Calculated properties

Task: estimate the r2SCAN result for Pd-site Pt (site 3 of 7) in orthorhombic Fe3 Pd13 (Amm2) (1 in 26).
Answer: density of states within about 0.4 eV of the Fermi energy 0.736 states/eV per atom, electron spin polarization in an energy window around EF -45.86 %, net μ_spin per cell 28.76 μB and maximum local spin moment 3.581 μB

Task: estimate the HSE06 result for Ta-site Ti in rhombohedral C3 Nb5 Ta1 (R3) (1 in 4).
Answer: density of states within about 0.4 eV of the Fermi energy 0.261 states/eV per atom

Q: What does r2SCAN give for hexagonal B1 P2 Ru3 Sc3 (P-62m)?
A: The density of states within about 0.2 eV of the Fermi energy is 0.204 states/eV per atom.

Q: What does r²SCAN+SOC give for hexagonal Ba2 Cu6 P3(10-10) surface (P-62m) (13.3 Å film)?
A: The density of states within about 0.2 eV of the Fermi energy is 0.196 states/eV per atom.

Q: What does PBEsol give for rhombohedral Co1 Ni3 Si4 (R3)?
A: The density of states within about 0.4 eV of the Fermi energy is 0.317 states/eV per atom.

Task: estimate the r2SCAN result for tetragonal ordered InAs0.5Sb0.5 (I-42d).
Answer: a-axis length 6.348 Å and c 12.60 Å

Q: What does HSE06 give for a neutral As-on-Al antisite defect (site 5 of 6) in monoclinic Al6 As1 Sb5 (Cm) (48-atom cell, from the pure elements)?
A: The energy of formation is 1.83 eV.

Q: What does r2SCAN give for trigonal ordered Mg0.5Cd0.25Zn0.25Se (P3m1)?
A: The calculated minimum direct band gap is 1.833 eV.

Q: What does SevenNet-l3i5 (machine-learned potential) give for H8N2ClF (F-43m)?
A: The atomic volume is 8.3 Å³/atom.

Q: What does HSE06 give for a neutral Bi-on-Cu antisite in AgCuBiO4 (Imma) (28-atom cell)?
A: The density of states within about 0.4 eV of the Fermi energy is 0.092 states/eV per atom, the electron spin polarization in an energy window around EF is 8.17 %, the net μ_spin per cell is 3.39 μB and the maximum local spin moment is 0.726 μB.

Q: What does r2SCAN give for the (100) surface of FePtPdNi (I-4m2) (3.8 Å film)?
A: The E_vac − EF is 4.86 eV.

Task: estimate the r²SCAN+SOC result for a neutral Bi-on-Ga antisite defect in cubic Bi1 Ga1 Zn1 (F-43m) (24-atom cell).
Answer: calculated HOMO-LUMO energy gap ΔEHL 0.000 eV

Q: What does HSE06 give for the (001) surface of PbZrO3 (P21/c) (11.3 Å film)?
A: The surface formation energy is 0.51 J/m^2.

Task: estimate the r²SCAN+SOC result for a neutral S-on-Se antisite defect (site 1 of 3) in trigonal ordered Cd0.5Hg0.5S0.25Se0.75 (P3m1) (32-atom cell, from the pure elements) (remark: doubtful: it includes the strain energy of another functional's geometry).
Answer: energy of formation -0.05 eV

Q: What does PBEsol give for a neutral Sr-on-Sn antisite defect (8-fold site) in monoclinic Au2 Sn5 Sr5 (C2/m) (36-atom cell, from the pure elements) (remark: doubtful: a label or description may not fit the structure that was computed)?
A: The energy of formation is 1.21 eV.

Q: What does r2SCAN give for neutral interstitial H in trigonal Ba1 O6 Ru1 Sb1 (P312) (27-atom cell)?
A: The net μ_spin per cell is 7.998 μB and the maximum local spin moment is 1.972 μB.

Q: What does r²SCAN+D3(BJ) give for Se-site I (site 2 of 5) in triclinic Se10 Sn3 Ti2 (P-1) (1 in 20)?
A: The substitutional energy is -0.53 eV.

Q: What does HSE06 give for Pd-site Co (4-fold site) in orthorhombic Ba1 P2 Pd2 (Cmme) (1 in 12) (remark: doubtful: the cells may differ in a second way, such as a distortion that only some of them made, so their differences needn't come from the stated change)?
A: The density of states within about 0.4 eV of the Fermi energy is 0.296 states/eV per atom.

Task: estimate the PBEsol result for a neutral Cd vacancy (site 5 of 5) in Cd5Zn2S4Se3 (R3m) (42-atom cell, from the pure elements).
Answer: energy of formation 2.74 eV

Q: What does r2SCAN give for vanadium-site Mn in monoclinic Ge3 Ti4 V1 (C2/c) (1 in 4)?
A: The substitutional energy is 0.80 eV.

Task: estimate the HSE06 result for Mo-site Rh in scheelite-type SrMoO4 (I41/a) (12.5% Rh).
Answer: a-axis length 5.415 Å, c 12.09 Å, average distance from the impurity site to the 4 nearest atoms 1.769 Å and atomic volume change ΔΩ/Ω0 0.052 %

Q: What does PBEsol give for monoclinic ordered Hf0.4Zr0.6C (C2/m)?
A: The θD from elastic constants is 624.2 K.

Q: What does r²SCAN+SOC give for CaInGe (P63/mmc)?
A: The density of states within about 0.4 eV of the Fermi energy is 0.191 states/eV per atom.

Task: estimate the LDA result for rhombohedral Mn1 S2 (R-3m).
Answer: net magnetization 0.91 μ_B/atom